{"formula": "O vacancy with added NH near the interface of amorphous SiO2 on amorphous InGaZnO4", "case": "6.4 Å into the amorphous InGaZnO4 from interface 1", "xc": "HSE", "remark": "one site in one model; not checked against measurements", "NH binding energy (positive = bound) vs. the free radical, charge state +1 before and after [eV]": 3.47, "NH binding energy (positive = bound) vs. the free radical, charge state 0 before and after [eV]": 4.65}